{"formula": "aminated monoclinic HfO2(001) covered with bridging NH2 (3.8 per nm²) and bridging OH (3.8 per nm²)", "case": "band of the bend of OH bonded to two Hf (mixed with the rock of CH3 bonded to Si; the lower in wavenumber of 2 such; one mode per cell) at the reacting site after the step N-H* + SiMe3(NMe2) → N-SiMe3* + HNMe2, 1.1 nm² surface cell", "xc": "r2SCAN+rVV10", "remark": "not checked against measurements; the product may have lower forms", "out-of-plane IR intensity per cell [km/mol]": 0.3}
{"formula": "amorphous SiO2 slab bearing 4.1 OH per square nanometer of surface", "case": "gain peak (mostly the umbrella of CH3 bonded to C) in the infrared difference spectrum (after less before, reacting groups only, field normal to the surface, 20 cm-1 line width) of the step O-H* + SiMe3(NEt2) → O-SiMe2(NEt2)* + CH4, 1.5 nm² surface cell", "xc": "r2SCAN+rVV10", "remark": "such values missed their lab check in r2SCAN+rVV10; one small patch, and a learned potential made the glass; the product may have lower forms", "harm. freq. [1/cm]": 1394}